diamond cubic Si [Fd-3m], (111) surface plane, 6.3 Å film, hydrogen-capped; GGA-PBEsol; film thickness t between the outermost non-hydrogen atom centers 3.869 Å; d_min (non-H atoms only) 2.348 Å
Si2GeSn [R3m], (11-20) surface, 8.1 Å film, hydrogen-capped; GGA-PBEsol; film thickness t between the outermost non-hydrogen atom centers 6.414 Å; d_min (non-H atoms only) 2.362 Å
zinc-blende SiGe, (110) surface plane, 11.8 Å film, hydrogen-capped; r²SCAN; film thickness t between the outermost non-hydrogen atom centers 9.750 Å; d_min (non-H atoms only) 2.384 Å
orthorhombic Ge1 Sn1 [Pmma], (001) surface plane, 6.2 Å film, hydrogen-capped; GGA-PBEsol; film thickness t between the outermost non-hydrogen atom centers 4.336 Å; d_min (non-H atoms only) 2.538 Å
monoclinic Ge3 Si1 Sn2 [Cm], (010) surface plane, 8.4 Å film, hydrogen-capped; GGA-PBEsol; film thickness t between the outermost non-hydrogen atom centers 6.365 Å; d_min (non-H atoms only) 2.389 Å
orthorhombic Ge1 Si5 [Imm2], (010) surface plane, 11.6 Å film, hydrogen-capped; GGA-PBEsol; film thickness t between the outermost non-hydrogen atom centers 9.697 Å; d_min (non-H atoms only) 2.348 Å
Ge2Sn [P-3m1], (11-20) surface, 4.3 Å film, hydrogen-capped; GGA-PBE; film thickness t between the outermost non-hydrogen atom centers 2.151 Å; d_min (non-H atoms only) 2.460 Å
4H-SiC [P6_3mc], (10-10) surface plane, 10.7 Å film, hydrogen-capped; r²SCAN; film thickness t between the outermost non-hydrogen atom centers 9.740 Å; d_min (non-H atoms only) 1.872 Å